Computed values

A lead atom occupying a titanium lattice site (PbTi) in a sheet of ordered TiCl1.5Br1.5 (substituted fraction x = 1/8) was studied in r2SCAN+rVV10, where its net magnetic moment of the simulation cell (spin only) equals 6 Bohr magnetons and its maximum atom-resolved spin moment equals 0.811 Bohr magnetons.

AgCu2AuSn2 (space group No. 107) was studied in GGA-PBE, where its E_f equals -0.03 eV/atom.

A neutral W vacancy in WZrS3Se (space group P3m1) (24-atom cell, from the pure elements) was studied in r2SCAN+D3(BJ), where its defect formation enthalpy ΔH_f equals 5.03 eV.

Within PET-OMat-S (machine-learned potential), the (100) surface of ZrOSe (space group P4/nmm) (7.3 Å film) is found to have a surface energy of 0.82 J m⁻².

Within GGA-PBE, a thin (110)-oriented layer of IrAl (ca. 11 Å thick) is found to have a work function φ of 5.04 eV.

CuAu-ordered In0.5Ga0.5Sb (space group No. 115) was studied in GGA-PBE, where its mean atomic volume equals 33.5 Å3/atom.

Within GGA-PBE, Sb substituting for Ge in SiGeN2O (space group P21) (1 in 6) is found to have a substitutional energy of 3.03 eV.

Within GGA-PBEsol, ordered Ga0.5Al0.5N (space group No. 123) is found to have a mean atomic volume of 8.9 Å3/atom.

An antimony atom occupying a tin lattice site (SbSn) in TaSnSe4 (space group No. 164) (substituted fraction x = 1/4) was studied in GGA-PBE, where its DOS within ~0.4 eV of E_F equals 0.384 states/eV per atom.

Within PW91, BaSr2Ti3O9 (space group No. 123) is found to have a computed maximum gap around the Fermi energy of 1.811 eV and a computed E_gap (HOMO-LUMO) of 1.811 eV.

Within GGA-PBE, NbWTe4 (space group No. 187) is found to have a DOS within ~0.4 eV of E_F of 0.462 states/eV per atom.

NiCu3 (space group No. 166) was studied in r²SCAN, where its computed electronic band gap equals 0.00 eV. In the lab, Cu0.75Ni0.25 (alloy, Fm-3m) shows a band gap of 0 eV (metallic, no gap).

Within DFT-LDA, the (11-20) surface of ordered Si0.5Ge0.25Sn0.25 (space group No. 160) (hydrogen-terminated film, 6.2 Å thick) is found to have an electron affinity of 3.42 eV.

Within PBE0@PBE, neutral interstitial selenium (Se(i)) in Zn6S2Se3Te (space group No. 6) (24-site supercell) is found to have a computed maximum gap around the Fermi energy of 2.561 eV and a computed E_gap (HOMO-LUMO) of 2.561 eV.

Within GGA-PBE, CoAg (space group No. 187) is found to have a magnetic moment of 0.89 μ_B/atom.

An isolated sheet of SnSSe (space group No. 186) (2 layers thick) was studied in MS2 (remark: doubtful), where its IP equals 6.55 eV.

Within PBE+D3(BJ), an isolated sheet of InGa5Te6 (space group No. 8) (2 layers thick) is found to have a computed electronic band gap of 0.86 eV.

Mg3Cu2As2Te (space group No. 123) was studied in GGA-PBEsol, where its DOS within ~0.4 eV of E_F equals 0.323 states/eV per atom.

ZrTi2Si3O12 (space group No. 1) was studied in GGA-PBE, where its mean atomic volume equals 17.1 Å3/atom.

The (0001) surface of FeCo2 (space group No. 164) (6.2 Å slab) was studied in PET-OMat-S (machine-learned potential), where its surface energy equals 2.14 J m⁻².

The (010) surface of RhCo (space group Amm2) (5.5 Å film) was studied in GGA-PBEsol, where its DOS at the Fermi level equals 1.661 states/eV per atom, its spin polarisation near the Fermi level equals -41.55 % and its maximum atom-resolved spin moment equals 1.924 Bohr magnetons.

Within GGA-PBE, LaGdO2S (space group No. 156) is found to have an E_f of -3.16 eV/atom.

Pt2GeSi (space group Pmn21) was studied in PET-OMat-S (machine-learned potential) (remark: without LO-TO splitting), where its top zone-centre optical mode equals 384 cm-1.

Within r²SCAN, the (110) surface of KFe2S3 (space group Cmcm) (6.7 Å film) (remark: doubtful) is found to have a work function φ of 3.91 eV.